First-principles data

| Compound | Symmetry | System | Functional | Remark | Result |
|---|---|---|---|---|---|
| palladium oxide Pd3O8 | R-3 | on the lattice of Ni3O8 | vdW-DF2 | - | density of states N(E) averaged over approximately EF ± 0.4 eV 0.505 states/eV per atom |
| copper cadmium germanide Cu9Cd2Ge | P4/mmm | - | WC | - | density of states N(E) averaged over approximately EF ± 0.4 eV 0.262 states/eV per atom |
| titanium tantalum niobium sulfide TiTa2NbS8 | P2/m | - | rVV10 | - | density of states N(E) averaged over approximately EF ± 0.4 eV 0.515 states/eV per atom; GH 30.57 GPa; E_Hill 75.41 GPa; Poisson's ratio (Voigt–Reuss–Hill average) 0.233 |
| Fe-Co-Ni compound FeCoNi | Pnma | - | LDA (VWN) | - | density of states N(E) averaged over approximately EF ± 0.4 eV 1.470 states/eV per atom; near-EF spin polarization -10.78 %; largest local spin magnetic moment μ_spin 2.392 μ_B |
| Mn-Ir compound MnIr7 | I4/mmm | - | DFT-PBEsol | - | density of states N(E) averaged over approximately EF ± 0.4 eV 0.943 states/eV per atom; maximum phonon frequency at Γ (simulation cell) 237.9 1/cm; largest local spin magnetic moment μ_spin 2.714 μ_B |
| InB2NAs2 | P3m1 | - | DFT-PBEsol | - | density of states N(E) averaged over approximately EF ± 0.4 eV 0.184 states/eV per atom |
| titanium iridium silicide TiIrSi | Pnma | - | HSE12s | - | density of states N(E) averaged over approximately EF ± 0.4 eV 0.507 states/eV per atom |
| ordered Sc4.5Al1.5N | P-3m1 | - | TM | doubtful: the average over energy may be far from the value at the Fermi level itself, and can even change the other way | density of states N(E) averaged over approximately EF ± 0.4 eV 0.781 states/eV per atom |
| hafnium lead selenide Hf5PbSe8 | C2/m | - | hybrid DFT (HSE06) | - | density of states N(E) averaged over approximately EF ± 0.4 eV 0.361 states/eV per atom |
| barium lanthanum yttrium oxide Ba8LaYO10 | P4 | - | DFT-PBEsol | - | density of states N(E) averaged over approximately EF ± 0.4 eV 0.213 states/eV per atom |
| InB2N3 | P-6m2 | - | DFT (LDA) | - | density of states N(E) averaged over approximately EF ± 0.4 eV 0.329 states/eV per atom |
| Fe-Pt-Zn compound FePt2Zn | Pmmm | spins parallel | HISS | - | density of states N(E) averaged over approximately EF ± 0.4 eV 0.208 states/eV per atom; near-EF spin polarization -8.23 %; largest local spin magnetic moment μ_spin 3.465 μ_B |